Simulation summary

With r²SCAN, we obtain for Al2 Pt1 (Fm-3m, #225) (CaF2-type, uniaxial tensile stress along [100] superimposed on a fixed hydrostatic pressure of 4 GPa, other stresses relaxed, stress and strain measured from the pressurized state) (remark: past the first instability in r2SCAN) a volume change at 25% tensile strain of 4.5 %, a volume change at 27.5% tensile strain of 5.2 %, a volume change at 30% tensile strain of 6.0 %, a volume change at 32.5% tensile strain of 6.9 %, a volume change at 35% tensile strain of 8.1 % and a volume change at 37.5% tensile strain of 9.0 %.

With RPBE//rev-vdW-DF2, we obtain for Rh(CH2CHCHCH2)Cp adsorbed on Rh(100) (remark: the same calculation in rev-vdW-DF2 missed its lab check; an adsorbate's ring lies on the surface, and has nearly left its metal) a formation energy (against Rh(CH2CHCHCH2)Cp(g)) of -1.25 eV and a formation energy referenced to solid Rh and gas-phase CH4 and H2 of 10.53 eV.

Calculations on Nb on Si's site in beta-Si3N4 (P63/m) (charge 0, spin 1/2, about Cs symmetry, nucleus: Nb with 5 N at 1.94 to 2.76 Å, part of the defect and with the most spin) with PBEsol on HSE06 geometries yield a spin-up minus spin-down electron count in the atom's Voronoi cell of 0.641 electrons.

Calculations on PtSSe/PtSe2 heterobilayer (top/bottom) in AbC/AcB stacking, upper layer Se-Pt-S bottom to top (site order bottom to top, uppercase = anion, coherently strained layers) with HSE06 on r2SCAN+rVV10 geometries (remark: not checked against measurements) yield a theoretical bandgap energy of 1.45 eV.

With r2SCAN on r2SCAN+rVV10 geometries, we obtain for a Cl atom (in Cl3Mo; bonded to Mo, and to Si of the surface; one of 2 alike) of reacted MoCl5 (split into Cl3Mo (on Si) and 2 × Cl (on Si)) on bare Si(100), with buckled dimers (p(2×2)) (coverage 0.85 per nm²) (remark: other products may be lower) a ground-state Bader charge of Cl of -0.66 e, a Bader atomic charge q(Cl) in the core-hole final state, hole charge counted of -0.04 e, a change in adsorbate Bader electron population from the ground state to the core-hole state (overestimates electron transfer) of 0.29 and a spread of the Cl 2p3/2 initial-state shifts across like atoms (highest minus lowest) of 0.19 eV.

With rev-vdW-DF2, we obtain for an ordered monolayer of the alcohol C4H10O (R-OH → RO* + H*, R = butyl, H* on a surface anion) on clean rutile GeO2(110) slab (molecular coverage 3.74 nm⁻², 2 per periodic cell) (remark: sensitive to the slab's thickness; protons moved, so the layer isn't quite the equation's product) a number of gauche torsions along the tails, Ng of 0 per cell, an average number of bonds to the surface of 1 per molecule and an average O–Ge bond length (molecule–surface) of 1.96 Å.

Calculations on magnesium at the Σ13 (510) symmetric tilt boundary about the [001] axis in fcc aluminum (solute coverage 0.82 atoms/nm²) with r²SCAN (remark: this method missed its lab check) yield a solute segregation energy from its most stable site in bulk Al to the most favourable segregation site (negative for exothermic segregation) of -0.62 eV.

With r²SCAN, we obtain for Y_i in amorphous Ni60Nb40 (starting positions at the largest voids, after relaxation, mean over sites) (remark: a learned potential made the glass) a QB(Y), relaxed site of 1.45 e, a Bader atomic volume of Y in the relaxed resting position of 13.8 Å3, a magnetic moment of Y at rest (not at a saddle point) of 0 Bohr magnetons and a nearest-neighbor distance of Y in the relaxed structure of 2.58 Å.

With DD-PBE0 + transition-state theory with r2SCAN prefactors, we obtain for H_i in a-In-Ga-O (In:Ga = 1:2) (averaged across sites) (remark: a learned potential made the glass; not checked against measurements; in r2SCAN it would probably ionise first at some sites; leaves out hops that are too fast for the theory, which lowers the mean) a log10 of the hop rate (s⁻¹) for the lowest-barrier H jump between metal atoms, charge state -1, 100 °C of 0.6.

With DD-RSH-CAM, we obtain for Ag replacing Zn in Mg1 Se4 Zn3 (P-43m, #215) (ordered alloy) a d_min(Ag–Se), q = +1 of 2.55 Å, a magnitude of the Ag displacement from its lattice site for defect charge +1 of 0.06 Å, a d_min(Ag–Se), q = 0 of 2.58 Å, a magnitude of the Ag displacement from its lattice site for defect charge 0 of 0.00 Å, a d_min(Ag–Se), q = -1 of 2.60 Å and a magnitude of the Ag displacement from its lattice site for defect charge -1 of 0.00 Å.

Calculations on Hf (P6_3/mmc, #194) (under (0001)[1-100] shear, all other stress components relaxed) with r²SCAN yield a minimum acoustic wave modulus ρv_min² (14% shear strain) of 11.8 GPa.

Calculations on a missing O atom near the interface of noncrystalline SiO2 with the β-Ga2O3(-201) surface (0.4 Å into the amorphous SiO2 from interface 2, at a site bonded to 2 Ga + 1 Si, Fermi level at the VBM of β-Ga2O3, against O2 molecules) with HISS (remark: one site in one model; not checked against measurements) yield a ΔEf, charge state +2 of -3.70 eV, a ΔEf, charge state +1 of 0.50 eV and a ΔEf, charge state 0 of 4.99 eV.

With r2SCAN+rVV10 with PBEsol's Born charges and ε∞, we obtain for Ruddlesden-Popper Sr5Ti4O13 with 2 Al for Ti and 1 O vacancy in 2 formula units (lowest arrangement found, stress-free, space group C2, the ideal Ruddlesden-Popper cell's axes a ≤ b, single domain at 0 K and fixed strain) (remark: this method missed its lab check; the cell is polar, so this may be a frozen ferroelectric's response) a mean static relative permittivity of 69.6, an εs along a of 88.8, a static relative permittivity along the b axis of 89.5 and a static dielectric tensor component εcc of 30.5.

With transition-state theory with Eckart tunneling on PBE0-D3(BJ)//ωB97X-D3(BJ), we obtain for the gas-phase abstraction Pt(acac)2 + NH2 → Pt(CH3C(O)CHC(CH2)O)(acac) + NH3 (acac: acetylacetonate) (remark: not checked against measurements) a log10 of the high-pressure-limit rate constant (cm³ molecule⁻¹ s⁻¹) at 100 °C of -13.9, a log10 of the high-pressure-limit rate constant (cm³ molecule⁻¹ s⁻¹) at 200 °C of -13.7, a log10 of the high-pressure-limit rate constant (cm³ molecule⁻¹ s⁻¹) at 300 °C of -13.5 and a log10 of the high-pressure-limit rate constant (cm³ molecule⁻¹ s⁻¹) at 400 °C of -13.4.

With HSE06 on r2SCAN geometries, we obtain for an O atom (bonded to 3 In; 3.37 Å from the defect) at interstitial H (charge -1; as a hydroxyl; nearest metals In at 2.8 Å, In at 2.9 Å, Ga at 2.9 Å, In at 3.0 Å and In at 3.1 Å) in indium gallium oxide (amorphous, 2 In per 1 Ga) (remark: such values missed their lab check; a learned potential made the glass; metals trap two of the electrons, and in HSE06 such forms are almost never as stable as charge +1; includes a lasting rearrangement of the glass) a C_Q(¹⁷O) of 6.13 MHz.

Calculations on the gas-phase protolysis WOCl4 + HBr → WOBrCl3 + HCl with transition-state theory with Eckart tunneling on ωB97M-V//ωB97X-D3(BJ) (remark: this method missed its lab check on rates) yield a base-10 logarithm of the high-pressure-limit probability of reaction per collision at 100 °C of -10.2, a base-10 logarithm of the high-pressure-limit probability of reaction per collision at 200 °C of -8.9, a base-10 logarithm of the high-pressure-limit probability of reaction per collision at 300 °C of -8.0 and a base-10 logarithm of the high-pressure-limit probability of reaction per collision at 400 °C of -7.4.

Calculations on an ordered monolayer of the carboxylic acid C19H38O2 (R-COOH → RCOO* + ½ H2, R = octadecyl) on unfunctionalized TiN(100) (molecular coverage 3.2 nm⁻², 2 per periodic cell) with BEEF-vdW on rev-vdW-DF2 geometries (remark: this kind of calculation missed its lab check; such changes were mostly too negative) yield a coating-induced work function change of 0.29 eV.

Calculations on the gas-phase silylation reaction IrCl(CO)3 + SiHCl3 → Ir(SiCl3)(CO)3 + HCl with ωB97X-D3(BJ) yield a ΔSr(T = 298 K, P = 1 bar) of -21.3 J/(mol K) and a reaction zero-point energy change ΔE_ZPE of -7.1 kJ/mol.

With PBEsol on r2SCAN geometries, we obtain for La diffusing by the vacancy mechanism in Al1 N1 Ti2 (P6_3/mmc, #194) (on the Al sublattice, in a pair with one Al vacancy) (remark: the same calculation in r2SCAN missed its lab check; diffusion in real samples may be far faster) a Q with thermal equilibrium vacancies (relative to bulk Al) of 3.28 eV.

Calculations on an H atom (neighbours Zn at 1.61 Å (which has 3 O), Zn at 1.76 Å (3 O); nearest O at 2.71 and 2.79 Å) at an O vacancy holding two H (charge 0; as two H on metals; the missing O was bonded to 1 In and 2 Zn; nearest metals Zn at 1.9 Å, In at 2.1 Å, Zn at 2.1 Å, Zn at 2.8 Å and Zn at 3.0 Å) in amorphous oxide with a metal composition of In:Ga:Zn = 5:1:6 with r²SCAN (remark: such values missed their lab check, which had only other elements; a learned potential made the glass; includes a lasting rearrangement of the glass) yield a ²H C_Q of 0.084 MHz and an asymmetry ηQ of the quadrupole coupling tensor of 0.08.

Calculations on Nb diffusion in bulk Cu with RPBE (remark: the same calculation in r2SCAN missed its lab check) yield an Em(Nb_Cu–V_Cu) of 0.63 eV.

With HSE, we obtain for an interstitial K atom next to Ga replacing Si in quartz (SiO2) (P3_221, #154) (charge +1, spin 1/2, about C1 symmetry, nucleus: O with 2 Si at 1.60 to 1.63 Å, 2.52 Å from the atom with the most spin) (remark: HSE06, which gave the structure, may spread the hole too far) an isotropic hyperfine parameter a for ¹⁷O of -15.5 MHz, an anisotropic part b of the ¹⁷O hyperfine interaction (A∥ = a_iso + 2b) of -12.1 MHz, an eQV_zz/h at the ¹⁷O nucleus of -4.92 MHz, an asymmetry of the EFG tensor of 0.18, a spin-up minus spin-down electron count in the atom's Voronoi cell of 0.066 electrons and a Ns↑ − Ns↓ in the atom's PAW sphere of 0.002 electrons.

With HSE, we obtain for an interstitial H atom next to Sc replacing Hf in polar orthorhombic HfO2 (Pca2_1, #29) (charge -1, spin 1/2, about C1 symmetry, nucleus: O with 1 H at 1.03 Å, 1 Sc at 2.14 Å and 2 Hf at 2.18 to 2.30 Å, 1.03 Å from the atom with the most spin) (remark: this charge is never the stable one; the electron may be partly the host's own) a principal component of A(¹⁷O) with the smallest absolute value of -79.8 MHz, an intermediate-magnitude principal value of the ¹⁷O hyperfine tensor of -80.2 MHz, an oxygen-17 hyperfine interaction tensor eigenvalue farthest from zero of -127 MHz and a core spin-polarisation contribution to A_iso(¹⁷O) of 11.6 MHz.

Calculations on substitutional Ir at a top-layer Al site of the Al/Rh-terminated RhAl(110) surface with BEEF-vdW on rescaled rev-vdW-DF2 geometries (remark: the same calculation in rev-vdW-DF2 missed its lab check on pure metals) yield a formation energy of substitutional Ir on the Al site (referenced to the elemental solids) of 2.79 eV and an energy of segregation from the corresponding site 4.3 Å deep to this site (negative if favorable) of -0.73 eV.

With G0W0@ωB97X-D3(BJ)//ωB97X-D3(BJ), we obtain for gaseous NiI2 (name: nickel diiodide) (remark: not checked against measurements) a binding energy of occupied level 7, counted from the highest, with levels of like energy grouped of 11.8 eV, a binding energy of occupied level 8, counted from the highest, with levels of like energy grouped of 12.8 eV, a binding energy of occupied level 9, counted from the highest, with levels of like energy grouped of 13.7 eV, a binding energy of occupied level 10, counted from the highest, with levels of like energy grouped of 14.1 eV, a binding energy of occupied level 11, counted from the highest, with levels of like energy grouped of 14.7 eV and a binding energy of occupied level 12, counted from the highest, with levels of like energy grouped of 15.1 eV.

With r²SCAN, we obtain for substitutional hydrogen on an oxygen site, H_O, in amorphous indium tungsten zinc oxide (In:W:Zn = 3:1:2) (defect charge -1, H bridging Zn and In at 1.81 and 1.94 Å respectively, H to nearest O 2.48 Å) (remark: a learned potential made the glass; this method's wavenumbers just missed their lab check) a highest H vibrational frequency in the harmonic approximation of 1145 cm⁻¹ and a Bader charge of H of -0.47 e.

Calculations on the reaction SiH3Cl* → SiH2Cl* + H* on Si-terminated IrSi(011) (axes b < a < c) precovered with 4.4 PF3 per nm² (slab cell with a surface area of 1.57 nm²) with optB88-vdW//rev-vdW-DF2 (remark: the same calculation in rev-vdW-DF2 missed its lab check on clean surfaces' barriers) yield an intrinsic activation energy of the surface step, from the adsorbed reactant of 0.30 eV, an activation energy of the reverse reaction from the separately adsorbed products of 0.77 eV and a transition-state energy relative to that on the clean surface, both referenced to the gas phase of 0.28 eV.

Calculations on the gas-phase insertion MoHCp(CO)3 + SiCl2 → Mo(SiHCl2)Cp(CO)3 with ωB97X-D3(BJ) yield an interatomic distance of the former Mo–H bond in the product of 3.46 Å, a Mayer bond index for the cleaved Mo-H bond in the product of 0.00, a new Mo–Si bond length in the product of 2.49 Å, a Mayer bond order of the product's new molybdenum–silicon bond of 0.85, a new Si–H bond length in the product of 1.48 Å and a Mayer bond order of the product's new silicon–hydrogen bond of 0.95.

With LAK on r2SCAN geometries, we obtain for an O atom (bonded to 4 In; 3.15 Å from the defect) at an O vacancy holding two H (charge +2; as one H on metal and a hydroxyl; the missing O was bonded to 3 In and 1 Ga; nearest metals In at 2.1 Å, Ga at 2.2 Å, In at 2.2 Å, In at 2.5 Å and In at 3.4 Å) in indium gallium oxide (amorphous, 3 In per 1 Ga) (remark: such values missed their lab check; a learned potential made the glass; the sign means little, as η is near 1) a C_Q(¹⁷O) of 2.21 MHz.

With HSE06 on r2SCAN geometries, we obtain for a Zn atom (bonded to 4 O; 3.87 Å from the defect) at an O vacancy with one H 2.4 Å away (charge -1; as H on metal; the missing O was bonded to 1 In and 3 Zn; the metals nearest to the vacant site are In at 1.7 Å, Zn at 1.8 Å, Zn at 2.0 Å, Zn at 2.3 Å and In at 3.3 Å) in indium zinc oxide (amorphous, 1 In per 3 Zn) (remark: such values missed their lab check; a learned potential made the glass; it may ionize in a larger cell; metals trap two of the electrons, and in HSE06 such forms are almost never as stable as charge +1) a ⁶⁷Zn NMR quadrupolar coupling parameter C_Q of 15.4 MHz.

Calculations on the reaction of SiH(CH3)(NH2)2 with NH3 to form SiH(NH2)3 and CH4 in the gas phase with PBE0-D3(BJ)//ωB97X-D3(BJ) (remark: the same calculation in ωB97M-V missed its lab check on activation energies) yield a singlet TS enthalpy relative to isolated reactants (T = 298 K) of 152.3 kJ/mol.

With HSE06 on r2SCAN geometries, we obtain for an O atom (bonded to 2 In and 2 Ga at 1.92 to 2.30 Å) in amorphous oxide with a metal composition of In:Ga:Zn = 3:2:1 (quenched, defect-free, sample ID 8) (remark: such values missed their lab check; a learned potential made the glass) a C_Q(¹⁷O) of 3.33 MHz.